Within r²SCAN+rVV10, C12H15F3N4O2Sn in P-1 is found to have a distance between the nearest carbon and hydrogen atoms of 1.08 Å, a distance between the nearest carbon and oxygen atoms of 1.22 Å, a distance between the nearest carbon and nitrogen atoms of 1.34 Å and a distance between the nearest tin and fluorine atoms of 1.94 Å.
orthorhombic HfZr<sub>2</sub>NiIr<sub>2</sub>Ga<sub>3</sub> in Amm2, orthorhombic was studied in r²SCAN, where its elastic stiffness constant C<sub>11</sub> equals 179 GPa, its elastic stiffness constant C<sub>12</sub> equals 154 GPa, its elastic stiffness constant C<sub>13</sub> equals 149 GPa, its elastic stiffness constant C<sub>22</sub> equals 275 GPa, its elastic stiffness constant C<sub>23</sub> equals 110 GPa and its elastic stiffness constant C<sub>33</sub> equals 281 GPa.